Computed values

Within r2SCAN+rVV10, the neutral point defect Va_Ta (14-fold site) in FeNb₄Ta₃ [P4/mmm] (periodic cell with 32 atoms) (remark: doubtful) is found to have a net spin moment of the cell of 3.531 μB. The neutral point defect Va_Zn (next to 4 Se) in ordered Cd₀.₅Zn₀.₅S₀.₂₅Se₀.₇₅ [Amm2] (periodic cell with 32 atoms) was studied in HSE06 (remark: doubtful), where its net spin moment of the cell equals 2 μB. Within WC, the point defect Ga_Ge (site 2 of 2) in ordered GeZr₀.₅Ti₀.₅O₃ [R3m] (1 out of 6) is found to have a net spin moment of the cell of 1 μB and a largest spin moment on one atom of 0.591 μB. Within PBEsol, the point defect B_Si in orthorhombic Ba₂SiO₄ [Pnma] (1 out of 4) is found to have a net spin moment of the cell of 1 μB and a largest spin moment on one atom of 0.343 μB.